First-principles data

DFT-HSE06 predicts that the (101̄1) facet of In1 La2 Pd6 (P3̄m1, no. 164) (3.9 Å slab) (remark: doubtful: it includes the strain energy of another functional's geometry) has a surface energy of 1.04 J/m^2.
DFT-PBEsol gives the (101̄0) facet of Cl6 Li1 Ti1 Tl2 (R3̄, no. 148) (8.0 Å slab) a surface energy of 0.25 J/m^2.
DFT (LDA) gives the (110) surface of VWGeSi3 (P4mm) (6.8 Å film) (remark: doubtful: it includes the strain energy of another functional's geometry) a surface energy of 2.39 J/m^2.
r2SCAN+SOC predicts that the (110) facet of Ga1 La2 Pd1 (P4/mmm, no. 123) (7.7 Å slab) has a surface energy of 0.89 J/m^2.
DFT-PBEsol gives the (101) facet of Al1 Nb5 W4 (P4/mmm, no. 123) (6.4 Å slab) a surface energy of 3.31 J/m^2.
DFT-PBEsol gives the (101) facet of Al3 Fe2 Mn1 (P4/mmm, no. 123) (8.1 Å slab) a surface energy of 2.55 J/m^2.
DFT-r2SCAN predicts that the (100) facet of N1 Sc1 Ti1 (Pnma, no. 62) (8.0 Å slab) (remark: doubtful: the cells may differ in a second way, such as a distortion that only some of them made, so their differences needn't come from the stated change) has a surface energy of 1.84 J/m^2.
TPSS gives the (010) surface of RbAgH2Br4 (I222) (12.1 Å film) (remark: doubtful: it includes the strain energy of another functional's geometry) a surface energy of 0.00 J/m^2.
HSEsol predicts that the (110) facet of Fe1 Mg1 Sc2 (P4/mmm, no. 123) (11.0 Å slab) (remark: doubtful: it includes the strain energy of another functional's geometry) has a surface energy of 1.81 J/m^2.
HISS gives the (001) facet of Ag4 As2 Ba1 (P4₂/mnm, no. 136) (8.6 Å slab) (remark: doubtful: it includes the strain energy of another functional's geometry) a surface energy of 0.63 J/m^2.
SevenNet-0 (machine-learned potential) predicts that the (110) facet of Co1 Ge1 Mn1 Ti1 (F4̄3m, no. 216) (8.1 Å slab) has a surface energy of 1.33 J/m^2.
DFT-HSE06 gives the (100) facet of Li2 N5 Ta3 (C2/m, no. 12) (9.7 Å slab) (remark: doubtful: it includes the strain energy of another functional's geometry) a surface energy of 1.67 J/m^2.
MACE-MPA-0 (machine-learned potential) predicts that the (11-20) surface of Zr2Ni4InGa (P-3m1) (10.4 Å film) has a surface energy of 1.62 J/m^2.
DFT-r2SCAN gives the (110) surface of RuWO5 (Pmma) (6.7 Å film) a surface energy of 1.65 J/m^2.
DFT-r2SCAN gives the (110) surface of Pd2Au2Cu (C2/m) (3.5 Å film) a surface energy of 1.51 J/m^2.
DFT-HSE06 predicts that the (10-11) surface of CsSrBr3 (R-3) (13.4 Å film) has a surface energy of 0.17 J/m^2.
DFT (LDA) gives the (110) surface of pyrite PdN2 (Pa-3) (5.1 Å film) (remark: doubtful: it includes the strain energy of another functional's geometry) a surface energy of 0.08 J/m^2.
DFT-HSE06 predicts that the (110) surface of Sr2MgZn (Fm-3m) (11.2 Å film) (remark: doubtful: it includes the strain energy of another functional's geometry) has a surface energy of 0.50 J/m^2.
SCAN+rVV10 predicts that the (100) surface of Hg2Zn3Se5 (Imm2) (8.2 Å film) (remark: doubtful: it includes the strain energy of another functional's geometry) has a surface energy of 0.38 J/m^2.
DFT-PBEsol predicts that the (100) facet of Br3 Cl1 Ge1 Rb2 (Immm, no. 71) (12.9 Å slab) has a surface energy of 0.17 J/m^2.
HSE12+SOC predicts that the (11-20) surface of LaAg2Zn (R-3m) (4.6 Å film) (remark: doubtful: it includes the strain energy of another functional's geometry) has a surface energy of 0.86 J/m^2.
HSEsol gives the (11-20) surface of V2IrC (R3m) (7.1 Å film) (remark: doubtful: it includes the strain energy of another functional's geometry) a surface energy of 3.66 J/m^2.
DFT-r2SCAN predicts that the (101) facet of Nb4 Sn3 (I4/mmm, no. 139) (10.6 Å slab) has a surface energy of 1.81 J/m^2.
HSE12 predicts that the (110) facet of Ag2 Rh1 Sr4 (C2/m, no. 12) (8.8 Å slab) (remark: doubtful: it includes the strain energy of another functional's geometry) has a surface energy of 0.56 J/m^2.